DFT results

MnFe$_4$Ni$_5$(110) (space group P4/m, #83), 11.7 Å film
functional: PBEsol
E$_{surf}$: 2.9 J m⁻²

ZrNi$_2$Si$_2$ (space group I4/mmm, #139)
functional: r2SCAN
ΔE$_f$: -0.8 eV/atom